tetragonal HfSiO<sub>4</sub> in I4<sub>1</sub>/amd, B<sub>Si</sub>-P<sub>Si</sub> complex, charge +1, spin 1/2, about Cs symmetry, nucleus: B with 4 O at 1.45 to 1.62 Å, part of the defect, 1.62 Å from the atom with the most spin
functional: HSE06
remark: in a test radical the isotropic part was over 25% off the all-electron value
principal ¹¹B hyperfine value (smallest in size): -7.96 MHz
principal ¹¹B hyperfine value (middle in size): -16.4 MHz
principal ¹¹B hyperfine value (largest in size): -17.1 MHz
core-polarization part of the isotropic ¹¹B hyperfine coupling: 1.63 MHz

MgO (magnesium oxide), B<sub>Mg</sub>-Ga<sub>Mg</sub> complex, charge +1, spin 1/2, about Cs symmetry, nucleus: B with 3 O at 1.53 Å and 3 Mg at 2.53 Å, part of the defect and with the most spin
functional: HSE06
remark: this charge is never the stable one; in a test radical the isotropic part was over 25% off the all-electron value
principal ¹¹B hyperfine value (smallest in size): 608 MHz
principal ¹¹B hyperfine value (middle in size): 608 MHz
principal ¹¹B hyperfine value (largest in size): 722 MHz
core-polarization part of the isotropic ¹¹B hyperfine coupling: -35.4 MHz

h-BN in P63/mmc, C on N's site next to C on N's site, at the measured lattice, charge +1, spin 1/2, about C2v symmetry, nucleus: B with 1 N at 1.42 Å and 2 C at 1.51 Å, 1.51 Å from the atom with the most spin
functional: HSE06
remark: in a test radical the isotropic part was over 25% off the all-electron value
principal ¹¹B hyperfine value (smallest in size): -11.7 MHz
principal ¹¹B hyperfine value (middle in size): -20.1 MHz
principal ¹¹B hyperfine value (largest in size): -20.2 MHz
core-polarization part of the isotropic ¹¹B hyperfine coupling: -2.87 MHz